DFT results

hcp nickel in P63/mmc, hexagonal by EAM (force field) => bulk modulus B_0 161 GPa [lab value: Ni (fcc, Fm-3m): bulk modulus = 186 GPa]
antimony tritelluride, free-standing 2D crystal by PBE+D3 => calculated band-gap energy 0.7 eV
rhombohedral ZrFe2BaO6 in R3, rhombohedral by SCAN => magnetic moment per atom 0.0 μB per atom
Cs4Mg3CoF12 in R-3m by r²SCAN => largest on-site spin moment 2.740 μB
Cu2O in Pn-3m by GGA-PBEsol => lattice constant a 4.232 Å, ρ 6.270 g/cm3, mean distance to the closest neighbouring atom 1.832 Å [lab value: a = 4.27 Å (cubic, 300 K), density = 6 g/cm³ (cubic, 298 K)]
kesterite-type copper zinc tin selenide, -2.25% biaxial strain in the (001) plane by GGA-PBEsol => E_strain 5.551 meV/atom
cubic caesium bromide in Pm-3m, cubic, on the lattice of TlBr by GGA-PBEsol => polycrystalline Poisson's ratio ν (Hill average) 0.303, speed of sound (longitudinal, polycrystalline) 3.708 km/s, polycrystalline shear wave velocity 1.972 km/s, Debye temperature from elastic constants 211.5 K [lab value: unstrained CsBr (CsCl structure, Pm-3m): Debye temperature = 123 K (298 K, from Debye-Waller factors, X-ray/neutron diffraction or Mossbauer); unstrained CsBr (CsCl type, Pm-3m): Poisson's ratio = 0.262 (single crystal, 298 K, Hill average of single-crystal constants, ultrasonic pulse), longitudinal speed of sound = 2.478 km/s (single crystal, 298 K, Hill average of single-crystal constants, ultrasonic pulse), transverse speed of sound = 1.408 km/s (single crystal, 298 K, Hill average of single-crystal constants, ultrasonic pulse)]
monoclinic AuNaH2O2 in Pm, monoclinic by SevenNet-l3i5 (machine-learned potential) (remark: doubtful: it relaxed to a cell whose proportions differ from the given one's by over 8%) => volume per atom 13 Å³/atom
rhombohedral Ni4Co2Fe in R-3m, rhombohedral by PET-OMat-S (machine-learned potential) => E_form 0.0 eV/atom
trigonal copper iron diselenide in P3m1, trigonal, +0.75% biaxial strain in the (0001) plane by DFT-LDA => electronic density of states near the Fermi level (within about 0.2 eV) 1.165 states/eV per atom, avg. Fermi velocity v_F 1.839 10⁵ m/s, spin polarization near the Fermi level -40.14 %, largest on-site spin moment 3.018 μB
Sn3GeSe4 in Pm, +1% biaxial strain in the (001) plane by r²SCAN+rVV10 => volume per atom 27 Å³/atom
niobium(IV) selenide, free-standing 2D crystal by PET-OMat-S (machine-learned potential) => E_form -0.8 eV/atom
W2SSe3 in P3m1, -1.5% uniaxial strain along [1-100] by PET-OMat-S+D3(BJ) (machine-learned potential) => volume per atom 19 Å³/atom
Y3Ti3Al2C2 in P4mm, +3% biaxial strain in the (100) plane by PET-MAD-S 1.6 (machine-learned potential) => E_strain 21.11 meV/atom, direction-averaged in-plane stress σ_ip (positive for tension) 5.370 GPa
tetragonal ordered Hf0.25Zr0.75O2 in P-4m2, tetragonal, +3.6% uniaxial strain along [001] by mBJ => calculated band-gap energy 5.1 eV
Heusler Ni2MnGe in Fm-3m, cubic, -1.5% uniaxial strain along [001] by GGA-PBE => electronic density of states near the Fermi level (within about 0.2 eV) 0.669 states/eV per atom, avg. Fermi velocity v_F 3.979 10⁵ m/s, spin polarization near the Fermi level -25.72 %, largest on-site spin moment 3.266 μB